Computed values

GGA-PBEsol gives a (110)-oriented film of Al5Cu (approximately 9 Å thick, {111} in cubic notation, with gallium replacing the outermost aluminum) a density of states within about 0.2 eV of the Fermi level of 0.394 states/eV per atom.

vdW-DF3-opt1 predicts that the (100) BiHfMg surface (P4/nmm) (6.5-Å-thick slab) has a density of states within about 0.2 eV of the Fermi level of 0.717 states/eV per atom.

GGA-PBEsol predicts that Ru2TaGe (I4/mmm) has a density of states within about 0.2 eV of the Fermi level of 0.384 states/eV per atom, a mean Fermi velocity of 5.084 10⁵ m/s, a shear modulus (Hill average) of 77.81 GPa, a Young's modulus (Hill average) of 212.6 GPa, an elastic constant C11 of 326.7 GPa and an elastic constant C12 of 251.5 GPa.

r²SCAN predicts that the (001) In2Mg surface (C2/c) (13.7-Å-thick slab) has a density of states within about 0.2 eV of the Fermi level of 0.407 states/eV per atom.

GAM gives the (001) surface of ScZrGe (P4/nmm) (22.5 Å film) a density of states within about 0.2 eV of the Fermi level of 0.824 states/eV per atom.

rMS-RPBEl predicts that Ni2PdPt2Fe2 (C2/m) has a density of states within about 0.2 eV of the Fermi level of 0.795 states/eV per atom, a spin polarisation near the Fermi level of -63.01 % and a largest spin moment on one atom of 3.094 μB.

v2-sregTM gives a free-standing 2D crystal of NbAsSe5 (P2_1/m) (number of layers: 2) (remark: doubtful) a density of states within about 0.2 eV of the Fermi level of 0.348 states/eV per atom.

SOGGA gives the (0001) Zr3NO surface (R-3) (20.8-Å-thick slab) a density of states within about 0.2 eV of the Fermi level of 0.557 states/eV per atom.

optB86b-vdW predicts that a (001)-oriented film of NbTaSc2Ge2 (thickness of about 15 Å, with substitution of the outermost Sc by Ti) has a density of states within about 0.2 eV of the Fermi level of 1.093 states/eV per atom, a spin polarisation near the Fermi level of 14.19 % and a largest spin moment on one atom of 0.450 μB.

EV93 predicts that the (110) ZnAgYLa surface (P4mm) (10.2-Å-thick slab) has a density of states within about 0.2 eV of the Fermi level of 1.100 states/eV per atom.

GGA-PBEsol predicts that the (001) Co2Fe2Mn surface (Fmmm) (9.9-Å-thick slab) has a density of states within about 0.2 eV of the Fermi level of 1.340 states/eV per atom, a spin polarisation near the Fermi level of -13.27 % and a largest spin moment on one atom of 2.292 μB.

r²SCAN predicts that the (110) surface of TaAu4 (I4/mmm) (8.2 Å film) has a density of states within about 0.2 eV of the Fermi level of 0.559 states/eV per atom.

GGA-PBEsol gives ZnRhSr2 (R3m) a density of states within about 0.2 eV of the Fermi level of 0.719 states/eV per atom, a mean Fermi velocity of 4.111 10⁵ m/s, a shear modulus (Hill average) of 10.28 GPa, a Young's modulus (Hill average) of 27.27 GPa, an elastic constant C11 of 67.73 GPa and an elastic constant C12 of 35.81 GPa.

MS-PBEl predicts that the (001) Ti6C2N surface (P4_2/mnm) (9.2-Å-thick slab) has a density of states within about 0.2 eV of the Fermi level of 0.806 states/eV per atom.

HSE gives LaZr2Sn (Cmcm) a density of states within about 0.2 eV of the Fermi level of 0.790 states/eV per atom.

HSE12s+SOC predicts that the (100) surface of TaRuRhGe (I-4m2) (8.0 Å film) has a density of states within about 0.2 eV of the Fermi level of 0.529 states/eV per atom.

HSE predicts that the (110) ZrHf2N surface (Pnna) (9.4-Å-thick slab) has a density of states within about 0.2 eV of the Fermi level of 0.554 states/eV per atom.

GGA-PBEsol predicts that a (110)-oriented film of AlRu2Mo (thickness of about 8 Å, with substitution of the outermost Ru by Co) has a density of states within about 0.2 eV of the Fermi level of 0.822 states/eV per atom, a spin polarisation near the Fermi level of -20.94 % and a largest spin moment on one atom of 0.637 μB.

r²SCAN+SOC gives the (101) Ti2HfSi2 surface (P4/mbm) (10.5-Å-thick slab) a density of states within about 0.2 eV of the Fermi level of 0.791 states/eV per atom.

HSE predicts that the (11-20) Pd2Te3 surface (R-3m) (6.0-Å-thick slab) has a density of states within about 0.2 eV of the Fermi level of 0.417 states/eV per atom.

r²SCAN-L predicts that the (110) PdLiH surface (P4/mmm) (15.6-Å-thick slab) has a density of states within about 0.2 eV of the Fermi level of 0.152 states/eV per atom.

GGA-PBEsol predicts that a (110)-oriented film of Al2Ni2PtRu (thickness of about 8 Å, with substitution of the outermost Al by Ag) has a density of states within about 0.2 eV of the Fermi level of 1.029 states/eV per atom, a spin polarisation near the Fermi level of -3.27 % and a largest spin moment on one atom of 0.379 μB.

MS0 predicts that the (0001) surface of Nb3Se4 (P63/m) (5.1 Å film) has a density of states within about 0.2 eV of the Fermi level of 0.463 states/eV per atom.

GGA-PBEsol predicts that the (010) NiLa2Sb surface (Pnma) (9.0-Å-thick slab) has a density of states within about 0.2 eV of the Fermi level of 0.948 states/eV per atom.

GGA-PBEsol predicts that a (0001) film of CrCo3 (about 8 Å thick, with Fe for the outermost Co) (remark: doubtful) has a density of states within about 0.2 eV of the Fermi level of 0.798 states/eV per atom, a spin polarisation near the Fermi level of -48.84 % and a largest spin moment on one atom of 2.043 μB.

vdW-DF-cx gives the (10-10) Ni2YMgSi2 surface (P-3m1) (13.9-Å-thick slab) a density of states within about 0.2 eV of the Fermi level of 0.610 states/eV per atom.

GGA-PBEsol gives a (100) film of Pr2Pt2In (about 8 Å thick) a density of states within about 0.2 eV of the Fermi level of 2.994 states/eV per atom, a spin polarisation near the Fermi level of 80.26 % and a largest spin moment on one atom of 2.209 μB.

optB88-vdW gives YFe2Ge2 (I4/mmm) a density of states within about 0.2 eV of the Fermi level of 0.963 states/eV per atom, a spin polarisation near the Fermi level of -49.21 % and a largest spin moment on one atom of 0.548 μB.

GGA-PBEsol predicts that the (101) surface of Ti3Sb (I4/mcm) (11.6 Å film) has a density of states within about 0.2 eV of the Fermi level of 1.117 states/eV per atom.

HSE gives IrFe7 (I4/mmm) a density of states within about 0.2 eV of the Fermi level of 0.387 states/eV per atom, a spin polarisation near the Fermi level of -36.43 % and a largest spin moment on one atom of 3.161 μB.

DFT-LDA predicts that a (001)-oriented film of Cu4Au5 (thickness of about 7 Å, with substitution of the outermost Au by Ag) has a density of states within about 0.2 eV of the Fermi level of 0.251 states/eV per atom.

GGA-PBEsol predicts that the (10-10) surface of CoNiGe (P-62m) (11.4 Å film) (remark: doubtful) has a density of states within about 0.2 eV of the Fermi level of 1.033 states/eV per atom, a spin polarisation near the Fermi level of -31.76 % and a largest spin moment on one atom of 1.205 μB.